First-principles data

Crystal & Space group & Theory & Result \\
\hline
AlTi4N3 & P63/mmc & r2SCAN & mean Bader basin volume (Al) 20.7 Å³; mean Bader basin volume (Ti) 8.9 Å³; mean Bader basin volume (N) 11.2 Å³ \\
BaRhIrGa$_{2}$ & I-4m2 & r2SCAN & mean Bader basin volume (Ba) 24.6 Å³; mean Bader basin volume (Rh) 20.7 Å³; mean Bader basin volume (Ir) 23.9 Å³; mean Bader basin volume (Ga) 17.1 Å³ \\
Na2SO4·8H2O & P-1 & r²SCAN+rVV10 & mean Bader basin volume (Na) 8.4 Å³; mean Bader basin volume (H) 1.8 Å³; mean Bader basin volume (S) 3.5 Å³; mean Bader basin volume (O) 17.3 Å³ \\
PrAsSe & P4/nmm & r2SCAN & mean Bader basin volume (Pr) 19.5 Å³; mean Bader basin volume (As) 25.0 Å³; mean Bader basin volume (Se) 29.5 Å³ \\
CuMo$_{2}$SbO$_{8}$ & C2/c & r2SCAN & mean Bader basin volume (Cu) 9.8 Å³; mean Bader basin volume (Mo) 9.1 Å³; mean Bader basin volume (Sb) 18.3 Å³; mean Bader basin volume (O) 12.5 Å³ \\
La4Al3O10 & I4/mmm & r2SCAN & mean Bader basin volume (La) 17.7 Å³; mean Bader basin volume (Al) 3.1 Å³; mean Bader basin volume (O) 11.8 Å³ \\
Rb$_{3}$U$_{3}$Ge$_{2}$O$_{13}$ & P-62c & r²SCAN+U & mean Bader basin volume (Rb) 25.5 Å³; mean Bader basin volume (U) 15.7 Å³; mean Bader basin volume (Ge) 7.9 Å³; mean Bader basin volume (O) 16.6 Å³ \\
C$_{26}$H$_{22}$Br$_{2}$N$_{2}$O$_{4}$ & P-1 & r²SCAN+rVV10 & mean Bader basin volume (C) 9.9 Å³; mean Bader basin volume (H) 5.9 Å³; mean Bader basin volume (O) 17.1 Å³; mean Bader basin volume (N) 14.0 Å³; mean Bader basin volume (Br) 35.4 Å³ \\
ZrCo$_{2}$Cu & P4/mmm & r2SCAN & mean Bader basin volume (Zr) 12.2 Å³; mean Bader basin volume (Co) 13.4 Å³; mean Bader basin volume (Cu) 13.2 Å³ \\
NaLi$_{2}$AsO$_{4}$ & Pmn2$_{1}$ & r2SCAN & mean Bader basin volume (Na) 8.5 Å³; mean Bader basin volume (Li) 3.1 Å³; mean Bader basin volume (As) 7.8 Å³; mean Bader basin volume (O) 17.1 Å³ \\
C$_{18}$H$_{20}$CdN$_{6}$O$_{8}$ & P-1 & r²SCAN+rVV10 & mean Bader basin volume (Cd) 15.2 Å³; mean Bader basin volume (C) 9.1 Å³; mean Bader basin volume (O) 17.1 Å³; mean Bader basin volume (N) 12.8 Å³; mean Bader basin volume (H) 3.8 Å³ \\
Y$_{3}$Pd$_{4}$Sn$_{4}$ & Immm & r2SCAN & mean Bader basin volume (Y) 16.3 Å³; mean Bader basin volume (Pd) 22.8 Å³; mean Bader basin volume (Sn) 25.0 Å³ \\
C$_{12}$H$_{17}$ClO$_{3}$ & P-1 & r²SCAN+rVV10 & mean Bader basin volume (C) 7.6 Å³; mean Bader basin volume (H) 6.1 Å³; mean Bader basin volume (O) 16.8 Å³; mean Bader basin volume (Cl) 30.7 Å³ \\
Pu$_{2}$AsS & R-3m & r2SCAN & mean Bader basin volume (Pu) 21.5 Å³; mean Bader basin volume (As) 28.8 Å³; mean Bader basin volume (S) 25.1 Å³ \\
Hf2PtGa2 & P4/mbm & r2SCAN & mean Bader basin volume (Hf) 14.9 Å³; mean Bader basin volume (Pt) 24.6 Å³; mean Bader basin volume (Ga) 16.2 Å³ \\
NaGeO(AsO$_{4}$) & C2/c & r2SCAN & mean Bader basin volume (Na) 7.8 Å³; mean Bader basin volume (Ge) 6.1 Å³; mean Bader basin volume (As) 7.4 Å³; mean Bader basin volume (O) 13.4 Å³ \\
BaCaHfSnO$_{6}$ & F-43m & r2SCAN & mean Bader basin volume (Ba) 21.4 Å³; mean Bader basin volume (Ca) 13.9 Å³; mean Bader basin volume (Hf) 9.5 Å³; mean Bader basin volume (Sn) 9.3 Å³; mean Bader basin volume (O) 14.0 Å³ \\
rock-salt YBi & - & r²SCAN+rVV10 & mean Bader basin volume (Y) 17.5 Å³; mean Bader basin volume (Bi) 44.8 Å³ \\
ZrTi2Ni2 & P4/mbm & r2SCAN & mean Bader basin volume (Zr) 17.7 Å³; mean Bader basin volume (Ti) 11.2 Å³; mean Bader basin volume (Ni) 18.3 Å³ \\
Ag$_{4}$ZnGa & Pnma & r2SCAN & mean Bader basin volume (Ag) 17.4 Å³; mean Bader basin volume (Zn) 13.5 Å³; mean Bader basin volume (Ga) 15.2 Å³ \\
Cu$_{2}$Zn$_{6}$Al & C2/m & r2SCAN & mean Bader basin volume (Cu) 14.4 Å³; mean Bader basin volume (Zn) 13.8 Å³; mean Bader basin volume (Al) 10.3 Å³ \\
SrSiS$_{3}$ & C2/m & r2SCAN & mean Bader basin volume (Sr) 19.9 Å³; mean Bader basin volume (Si) 5.7 Å³; mean Bader basin volume (S) 30.9 Å³ \\
Ba$_{3}$P$_{4}$ & Fdd2 & r²SCAN+rVV10 & mean Bader basin volume (Ba) 28.3 Å³; mean Bader basin volume (P) 31.0 Å³ \\
NaLiCdTe2 & P3m1 & r²SCAN+rVV10 & mean Bader basin volume (Na) 10.3 Å³; mean Bader basin volume (Li) 4.1 Å³; mean Bader basin volume (Cd) 24.1 Å³; mean Bader basin volume (Te) 50.9 Å³ \\
Ni$_{6}$Ge$_{2}$H & Fm-3m & r2SCAN & mean Bader basin volume (Ni) 10.4 Å³; mean Bader basin volume (Ge) 12.7 Å³; mean Bader basin volume (H) 2.7 Å³ \\
Ti$_{12}$Al$_{3}$Si & Pmmm & r2SCAN & mean Bader basin volume (Ti) 14.2 Å³; mean Bader basin volume (Al) 23.1 Å³; mean Bader basin volume (Si) 24.4 Å³ \\
Ti$_{6}$AgBi & Amm2 & r2SCAN & mean Bader basin volume (Ti) 14.9 Å³; mean Bader basin volume (Ag) 26.2 Å³; mean Bader basin volume (Bi) 29.7 Å³ \\
MgSO$_{3}$ & P2$_{1}$/c & r2SCAN & mean Bader basin volume (Mg) 5.1 Å³; mean Bader basin volume (S) 10.4 Å³; mean Bader basin volume (O) 14.9 Å³ \\
ScNiCuGa & F-43m & r2SCAN & mean Bader basin volume (Sc) 10.0 Å³; mean Bader basin volume (Ni) 15.5 Å³; mean Bader basin volume (Cu) 14.7 Å³; mean Bader basin volume (Ga) 15.6 Å³ \\
K2SrF6 & P-1 & r2SCAN & mean Bader basin volume (K) 18.5 Å³; mean Bader basin volume (Sr) 17.0 Å³; mean Bader basin volume (F) 15.4 Å³ \\
ZnCr$_{5}$S$_{8}$ & I-4m2 & r2SCAN & mean Bader basin volume (Zn) 13.3 Å³; mean Bader basin volume (Cr) 10.5 Å³; mean Bader basin volume (S) 23.3 Å³ \\
Ga$_{2}$I$_{3}$ & P2$_{1}$/c & r²SCAN+rVV10 & mean Bader basin volume (Ga) 21.8 Å³; mean Bader basin volume (I) 46.7 Å³ \\